PBE0-D3(BJ) gives the gas-phase reaction Ag(MeCp) → Ag + MeCp a min. d(Ag-C) to the dissociating ligand, reactant structure of 2.156 Å, a maximum Ag-C distance to the leaving ligand in the reactant of 3.507 Å, a total Wiberg-Mayer bond order to the leaving ligand of 0.90, a relaxed force constant of the bond that breaks of 125 N/m, a Bader charge of the leaving ligand in the reactant of -0.33 e and an electronic dissociation energy to frozen fragments of 164 kJ mol⁻¹.
PBE0-D3(BJ) gives the gas-phase reaction Ag(EtCp) → Ag + EtCp a min. d(Ag-C) to the dissociating ligand, reactant structure of 2.157 Å, a maximum Ag-C distance to the leaving ligand in the reactant of 3.501 Å, a total Wiberg-Mayer bond order to the leaving ligand of 0.89, a relaxed force constant of the bond that breaks of 125 N/m, a Bader charge of the leaving ligand in the reactant of -0.34 e and an electronic dissociation energy to frozen fragments of 164 kJ mol⁻¹.
PBE0-D3(BJ) gives the gas-phase reaction Ag(C5Me5) → Ag + C5Me5 a min. d(Ag-C) to the dissociating ligand, reactant structure of 2.176 Å, a maximum Ag-C distance to the leaving ligand in the reactant of 3.453 Å, a total Wiberg-Mayer bond order to the leaving ligand of 0.88, a relaxed force constant of the bond that breaks of 119 N/m, a Bader charge of the leaving ligand in the reactant of -0.28 e and an electronic dissociation energy to frozen fragments of 146 kJ mol⁻¹.
PBE0-D3(BJ) gives the gas-phase reaction Ag(allyl) → Ag + allyl a min. d(Ag-C) to the dissociating ligand, reactant structure of 2.126 Å, a maximum Ag-C distance to the leaving ligand in the reactant of 3.891 Å, a total Wiberg-Mayer bond order to the leaving ligand of 0.96, a relaxed force constant of the bond that breaks of 138 N/m, a Bader charge of the leaving ligand in the reactant of -0.21 e and an electronic dissociation energy to frozen fragments of 162 kJ mol⁻¹.